{"formula": "rubidium aluminum antimonide Rb6AlSb3", "sg": "P2_1/m, no. 11", "xc": "r2SCAN+rVV10", "shear modulus G [GPa]": 8.4, "Young's modulus of elasticity [GPa]": 21.5, "Poisson coefficient": 0.27, "theoretical density [g/cm³]": 3.79, "bulk modulus B [GPa]": 15.8, "universal anisotropic index": 0.59}
{"formula": "copper tin vanadium sulfide CuSnVS4", "sg": "Imma, no. 74", "xc": "r2SCAN", "shear modulus G [GPa]": 42.0, "Young's modulus of elasticity [GPa]": 108, "Poisson coefficient": 0.29, "theoretical density [g/cm³]": 4.50, "bulk modulus B [GPa]": 85.5, "universal anisotropic index": 0.24}
{"formula": "lithium scandate (LiScO2)", "sg": "I4_1/amd, no. 141", "xc": "r2SCAN", "shear modulus G [GPa]": 87.3, "Young's modulus of elasticity [GPa]": 214, "Poisson coefficient": 0.23, "theoretical density [g/cm³]": 3.44, "bulk modulus B [GPa]": 114, "universal anisotropic index": 1.1}
{"formula": "TiNbNiAu intermetallic", "sg": "P4mm, no. 99", "xc": "r2SCAN", "shear modulus G [GPa]": 74.7, "Young's modulus of elasticity [GPa]": 197, "Poisson coefficient": 0.32, "theoretical density [g/cm³]": 10.6, "bulk modulus B [GPa]": 180, "universal anisotropic index": 0.44}
{"formula": "LaMg4Rh intermetallic", "sg": "Pmma, no. 51", "xc": "r2SCAN", "shear modulus G [GPa]": 22.3, "Young's modulus of elasticity [GPa]": 57.9, "Poisson coefficient": 0.30, "theoretical density [g/cm³]": 4.02, "bulk modulus B [GPa]": 47.5, "universal anisotropic index": 3.1}
{"formula": "barium manganese cobalt phosphide BaMnCoP2", "sg": "I-4m2, no. 119", "xc": "r2SCAN", "shear modulus G [GPa]": 47.7, "Young's modulus of elasticity [GPa]": 114, "Poisson coefficient": 0.20, "theoretical density [g/cm³]": 5.40, "bulk modulus B [GPa]": 62.7, "universal anisotropic index": 0.20}
{"formula": "Y2Cu2Al3 intermetallic", "sg": "C2/m, no. 12", "xc": "r2SCAN", "shear modulus G [GPa]": 50.0, "Young's modulus of elasticity [GPa]": 127, "Poisson coefficient": 0.27, "theoretical density [g/cm³]": 4.92, "bulk modulus B [GPa]": 89.2, "universal anisotropic index": 1.3}
{"formula": "La3NiGeS7", "sg": "P1, no. 1", "xc": "r2SCAN", "shear modulus G [GPa]": 28.7, "Young's modulus of elasticity [GPa]": 74.9, "Poisson coefficient": 0.31, "theoretical density [g/cm³]": 4.67, "bulk modulus B [GPa]": 64.0, "universal anisotropic index": 0.18}
{"formula": "yttrium manganese sulfide Y4MnS7", "sg": "Cm, no. 8", "xc": "r2SCAN", "shear modulus G [GPa]": 37.2, "Young's modulus of elasticity [GPa]": 96.1, "Poisson coefficient": 0.29, "theoretical density [g/cm³]": 3.99, "bulk modulus B [GPa]": 77.0, "universal anisotropic index": 0.34, "measured": "Y4MnS7 (monoclinic, Y5S7 type, C2/m): density = 3.89 g/cm³ (directly measured density)"}
{"formula": "Ba12Ag6Sn", "sg": "Im-3", "xc": "r2SCAN", "shear modulus G [GPa]": 8.6, "Young's modulus of elasticity [GPa]": 21.8, "Poisson coefficient": 0.27, "theoretical density [g/cm³]": 5.01, "bulk modulus B [GPa]": 16.0, "universal anisotropic index": 0.18}
{"formula": "Ca5Au4", "sg": "P21/c", "xc": "r2SCAN", "shear modulus G [GPa]": 16.9, "Young's modulus of elasticity [GPa]": 45.1, "Poisson coefficient": 0.33, "theoretical density [g/cm³]": 6.96, "bulk modulus B [GPa]": 44.3, "universal anisotropic index": 0.38}
{"formula": "strontium iridium nitride Sr2IrN2", "sg": "I4/mmm, no. 139", "xc": "r2SCAN", "shear modulus G [GPa]": 43.2, "Young's modulus of elasticity [GPa]": 109, "Poisson coefficient": 0.26, "theoretical density [g/cm³]": 6.88, "bulk modulus B [GPa]": 74.8, "universal anisotropic index": 0.51}
{"formula": "strontium rhodium antimonide SrRhSb", "sg": "P2_1/c, no. 14", "xc": "r2SCAN+rVV10", "shear modulus G [GPa]": 22.1, "Young's modulus of elasticity [GPa]": 58.8, "Poisson coefficient": 0.33, "theoretical density [g/cm³]": 6.75, "bulk modulus B [GPa]": 56.4, "universal anisotropic index": 0.66}
{"formula": "TaNb5C6", "sg": "C2/m", "xc": "r2SCAN", "shear modulus G [GPa]": 217, "Young's modulus of elasticity [GPa]": 530, "Poisson coefficient": 0.22, "theoretical density [g/cm³]": 8.84, "bulk modulus B [GPa]": 316, "universal anisotropic index": 0.21}
{"formula": "yttrium palladium silicide Y2PdSi", "sg": "Amm2, no. 38", "xc": "r2SCAN", "shear modulus G [GPa]": 39.3, "Young's modulus of elasticity [GPa]": 102, "Poisson coefficient": 0.30, "theoretical density [g/cm³]": 5.75, "bulk modulus B [GPa]": 86.5, "universal anisotropic index": 0.59}
{"formula": "Pd3In intermetallic", "sg": "Pm-3m, no. 221", "xc": "r2SCAN", "shear modulus G [GPa]": 38.5, "Young's modulus of elasticity [GPa]": 107, "Poisson coefficient": 0.39, "theoretical density [g/cm³]": 11.3, "bulk modulus B [GPa]": 161, "universal anisotropic index": 3.2}